With PBEsol ΔSCF on r2SCAN+rVV10 geometries, we obtain for an O atom (in C3H10AlN2O; bonded to C and Al; accepting 2 H bonds from N) of the adsorbed product of the step N-AlMe(OiPr)* + N2H4 → N-Al(OiPr)(NHNH2)* + CH4 (earlier: AlMe2(OiPr) monomer binds at N-H and loses Me as CH4) on AlN(10-10), with one NH2 on each top Al and one H on each top N (coverage 1.08 per nm²) (remark: not checked against measurements; the product may have lower forms) a shift in oxygen 1s binding energy from that of oxygen bonded to carbon and aluminum in dimethylaluminium isopropoxide vapour of -1.66 eV.